Task: estimate the rev-vdW-DF2 result for the band of the Si-H stretch of SiH bonded to three Si (2 modes per cell) at the reacting site before the step O-H* + MoO2Cl2 → O-MoO2Cl* + HCl on Si(100)-(2×1):H,OH (one of each per dimer, OH at the same end of every dimer in a row) (1.2 nm² supercell).
Answer: average bond length for the stretching mode 1.507 Å

Q: What does rev-vdW-DF2 give for the band of the O-H stretch of hydrogen-bonded OH bonded to Si (the lower in wavenumber of 2 such; one mode per cell) at the reacting site after the step O-H* + Hf(OMe)4 → O-Hf(OMe)3* + MeOH on α-cristobalite SiO2(101) with 4.9 single silanols per nm² (1.6 nm² cell) (remark: the product may have lower forms)?
A: The average bond length for the stretching mode is 0.999 Å.